Computed values

## [Hg(C$_3$H$_3$O$_4$)(OH)(H$_2$O)$_2$]⁰(aq), seesaw, singlet, ligand bound by 1 carboxyl O, protonated at carboxyl O; ligand, in any protonation state: malonate
B3LYP-D4/C-PCM with 12 explicit outer waters results
⟨r(Hg–O_carboxyl)⟩: 2.072 Å
mean Hg–OH bond distance: 2.033 Å
mean bond length ⟨Hg–O$_w$⟩: 2.724 Å
number of hydrogen bonds donated to outer-sphere water molecules: 5
hydrogen-bond number N$_{HB}$ (donor: outer waters, acceptor: solute): 5